Calculations on Ga2SbS4 (P4/nnc) with r²SCAN yield an average atomic basin volume of gallium from Bader analysis of 12.1 Å^3, an average atomic basin volume of antimony from Bader analysis of 26.7 Å^3 and an average atomic basin volume of sulfur from Bader analysis of 28.7 Å^3.
With r²SCAN, we obtain for Ca2RuP4 (Pbca, no. 61) an average atomic basin volume of calcium from Bader analysis of 13.7 Å^3, an average atomic basin volume of ruthenium from Bader analysis of 16.3 Å^3 and an average atomic basin volume of phosphorus from Bader analysis of 22.9 Å^3.
Calculations on Y2SnN (R-3m, no. 166) with r²SCAN yield an average atomic basin volume of yttrium from Bader analysis of 15.6 Å^3, an average atomic basin volume of tin from Bader analysis of 35.2 Å^3 and an average atomic basin volume of nitrogen from Bader analysis of 16.7 Å^3.
With r2SCAN+rVV10, we obtain for ordered Rb2AuSb0.5P0.5 (Amm2, no. 38) an average atomic basin volume of rubidium from Bader analysis of 29.8 Å^3, an average atomic basin volume of gold from Bader analysis of 34.1 Å^3, an average atomic basin volume of antimony from Bader analysis of 45.8 Å^3 and an average atomic basin volume of phosphorus from Bader analysis of 35.9 Å^3.
With r2SCAN+rVV10, we obtain for RbHg2InBr8 (P-1) an average atomic basin volume of rubidium from Bader analysis of 30.1 Å^3, an average atomic basin volume of mercury from Bader analysis of 23.7 Å^3, an average atomic basin volume of indium from Bader analysis of 15.1 Å^3 and an average atomic basin volume of bromine from Bader analysis of 37.2 Å^3.
With r²SCAN, we obtain for MnPdCu4 (C2/m, no. 12) an average atomic basin volume of manganese from Bader analysis of 11.1 Å^3, an average atomic basin volume of palladium from Bader analysis of 16.2 Å^3 and an average atomic basin volume of copper from Bader analysis of 12.1 Å^3.
Calculations on Ca3SbN (Pm-3m, no. 221) with r²SCAN yield an average atomic basin volume of calcium from Bader analysis of 14.2 Å^3, an average atomic basin volume of antimony from Bader analysis of 51.4 Å^3 and an average atomic basin volume of nitrogen from Bader analysis of 19.9 Å^3.
Calculations on Ta2NbRu (Fm-3m, no. 225) with r²SCAN yield an average atomic basin volume of tantalum from Bader analysis of 15.3 Å^3, an average atomic basin volume of niobium from Bader analysis of 15.9 Å^3 and an average atomic basin volume of ruthenium from Bader analysis of 19.7 Å^3.
Calculations on Cs6CdS4 (P63mc) with r2SCAN+rVV10 yield an average atomic basin volume of cesium from Bader analysis of 38.0 Å^3, an average atomic basin volume of cadmium from Bader analysis of 20.0 Å^3 and an average atomic basin volume of sulfur from Bader analysis of 37.4 Å^3.
Calculations on Lu2ZnS4 (Pnma, no. 62) with r²SCAN yield an average atomic basin volume of lutetium from Bader analysis of 13.9 Å^3, an average atomic basin volume of zinc from Bader analysis of 13.2 Å^3 and an average atomic basin volume of sulfur from Bader analysis of 29.4 Å^3.
Calculations on NdAsS (Pnma, no. 62) with r²SCAN yield an average atomic basin volume of neodymium from Bader analysis of 18.4 Å^3, an average atomic basin volume of arsenic from Bader analysis of 23.9 Å^3 and an average atomic basin volume of sulfur from Bader analysis of 25.9 Å^3.
With r²SCAN, we obtain for Y3Rh4Ge4 (Immm, no. 71) an average atomic basin volume of yttrium from Bader analysis of 14.6 Å^3, an average atomic basin volume of rhodium from Bader analysis of 19.6 Å^3 and an average atomic basin volume of germanium from Bader analysis of 18.8 Å^3.
With r2SCAN+rVV10, we obtain for LiTl3Se2 (C2/m, no. 12) an average atomic basin volume of lithium from Bader analysis of 3.9 Å^3, an average atomic basin volume of thallium from Bader analysis of 33.0 Å^3 and an average atomic basin volume of selenium from Bader analysis of 35.6 Å^3.
Calculations on CaTi4N6 (Cmcm) with r²SCAN yield an average atomic basin volume of calcium from Bader analysis of 10.8 Å^3, an average atomic basin volume of titanium from Bader analysis of 7.5 Å^3 and an average atomic basin volume of nitrogen from Bader analysis of 12.7 Å^3.
Calculations on Cu2InBS4 (I-4, no. 82) with r²SCAN yield an average atomic basin volume of copper from Bader analysis of 13.9 Å^3, an average atomic basin volume of indium from Bader analysis of 17.6 Å^3, an average atomic basin volume of boron from Bader analysis of 4.0 Å^3 and an average atomic basin volume of sulfur from Bader analysis of 22.6 Å^3.
Calculations on LaIrPtAl5 (Imm2) with r²SCAN yield an average atomic basin volume of lanthanum from Bader analysis of 22.7 Å^3, an average atomic basin volume of iridium from Bader analysis of 38.8 Å^3, an average atomic basin volume of platinum from Bader analysis of 37.3 Å^3 and an average atomic basin volume of aluminum from Bader analysis of 10.1 Å^3.
With r²SCAN, we obtain for Tm2Fe17C3 (R-3m, no. 166) an average atomic basin volume of thulium from Bader analysis of 14.4 Å^3, an average atomic basin volume of iron from Bader analysis of 12.4 Å^3 and an average atomic basin volume of carbon from Bader analysis of 10.6 Å^3.
With r²SCAN, we obtain for CaMgTi2O6 (R3, no. 146) an average atomic basin volume of calcium from Bader analysis of 11.3 Å^3, an average atomic basin volume of magnesium from Bader analysis of 4.8 Å^3, an average atomic basin volume of titanium from Bader analysis of 7.0 Å^3 and an average atomic basin volume of oxygen from Bader analysis of 13.4 Å^3.
With r²SCAN, we obtain for alpha-NaNH2 an average atomic basin volume of sodium from Bader analysis of 9.8 Å^3, an average atomic basin volume of nitrogen from Bader analysis of 23.3 Å^3 and an average atomic basin volume of hydrogen from Bader analysis of 5.9 Å^3.
With r²SCAN, we obtain for TiNbCuAu (P4mm, no. 99) an average atomic basin volume of titanium from Bader analysis of 10.7 Å^3, an average atomic basin volume of niobium from Bader analysis of 18.1 Å^3, an average atomic basin volume of copper from Bader analysis of 13.6 Å^3 and an average atomic basin volume of gold from Bader analysis of 21.1 Å^3.
Calculations on Sc4MgCu3 (Pmmm, no. 47) with r²SCAN yield an average atomic basin volume of scandium from Bader analysis of 12.9 Å^3, an average atomic basin volume of magnesium from Bader analysis of 9.4 Å^3 and an average atomic basin volume of copper from Bader analysis of 26.7 Å^3.
With r²SCAN, we obtain for Zn3GaB6PO12 (R3m, no. 160) an average atomic basin volume of zinc from Bader analysis of 11.1 Å^3, an average atomic basin volume of gallium from Bader analysis of 10.1 Å^3, an average atomic basin volume of boron from Bader analysis of 1.2 Å^3, an average atomic basin volume of phosphorus from Bader analysis of 25.8 Å^3 and an average atomic basin volume of oxygen from Bader analysis of 12.1 Å^3.
Calculations on Y6CoRh (Pmn21, no. 31) with r²SCAN yield an average atomic basin volume of yttrium from Bader analysis of 23.6 Å^3, an average atomic basin volume of cobalt from Bader analysis of 34.8 Å^3 and an average atomic basin volume of rhodium from Bader analysis of 38.2 Å^3.
With r²SCAN, we obtain for Ti2ON2 (P1, no. 1) an average atomic basin volume of titanium from Bader analysis of 7.4 Å^3, an average atomic basin volume of oxygen from Bader analysis of 11.9 Å^3 and an average atomic basin volume of nitrogen from Bader analysis of 12.8 Å^3.
With r²SCAN, we obtain for ZrNiB4 (Cmmm, no. 65) an average atomic basin volume of zirconium from Bader analysis of 11.5 Å^3, an average atomic basin volume of nickel from Bader analysis of 9.4 Å^3 and an average atomic basin volume of boron from Bader analysis of 8.1 Å^3.
Calculations on CeBiO2Cl2 (P4mm, no. 99) with r2SCAN+U yield an average atomic basin volume of cerium from Bader analysis of 17.9 Å^3, an average atomic basin volume of bismuth from Bader analysis of 18.8 Å^3, an average atomic basin volume of oxygen from Bader analysis of 12.3 Å^3 and an average atomic basin volume of chlorine from Bader analysis of 26.2 Å^3.
With r²SCAN, we obtain for MnAu6Sn (P4/mmm, no. 123) an average atomic basin volume of manganese from Bader analysis of 11.1 Å^3, an average atomic basin volume of gold from Bader analysis of 19.3 Å^3 and an average atomic basin volume of tin from Bader analysis of 17.7 Å^3.
With r2SCAN+rVV10, we obtain for C12H16AuNS (P-1, no. 2) an average atomic basin volume of nitrogen from Bader analysis of 16.4 Å^3, an average atomic basin volume of hydrogen from Bader analysis of 6.6 Å^3, an average atomic basin volume of gold from Bader analysis of 30.0 Å^3, an average atomic basin volume of carbon from Bader analysis of 9.8 Å^3 and an average atomic basin volume of sulfur from Bader analysis of 25.9 Å^3.
Calculations on BiInTa2O8 (P-1, no. 2) with r²SCAN yield an average atomic basin volume of bismuth from Bader analysis of 17.1 Å^3, an average atomic basin volume of indium from Bader analysis of 11.9 Å^3, an average atomic basin volume of tantalum from Bader analysis of 9.2 Å^3 and an average atomic basin volume of oxygen from Bader analysis of 13.2 Å^3.
Calculations on Sc3Ir4Si4 (Immm) with r²SCAN yield an average atomic basin volume of scandium from Bader analysis of 10.4 Å^3, an average atomic basin volume of iridium from Bader analysis of 22.0 Å^3 and an average atomic basin volume of silicon from Bader analysis of 13.3 Å^3.
Calculations on krutaite (CuSe2) with r²SCAN yield an average atomic basin volume of copper from Bader analysis of 12.2 Å^3 and an average atomic basin volume of selenium from Bader analysis of 22.7 Å^3.
With r2SCAN+rVV10, we obtain for C18H6Ca3O12 (R-3, no. 148) an average atomic basin volume of calcium from Bader analysis of 12.1 Å^3, an average atomic basin volume of hydrogen from Bader analysis of 6.3 Å^3, an average atomic basin volume of carbon from Bader analysis of 8.6 Å^3 and an average atomic basin volume of oxygen from Bader analysis of 17.4 Å^3.